DFT results

stishovite (SiO2), (100) surface plane, 6.3 Å film by DFT-PBE => mean distance to the nearest neighbour 1.739 Å, distance between the film's outermost nuclei 6.023 Å, shortest distance between two atoms 1.700 Å
orthorhombic ordered Cd0.5Zn0.5Te(100) (Pmn21), 6.8 Å film by DFT-r2SCAN => mean distance to the nearest neighbour 2.650 Å, distance between the film's outermost nuclei 4.958 Å, shortest distance between two atoms 2.569 Å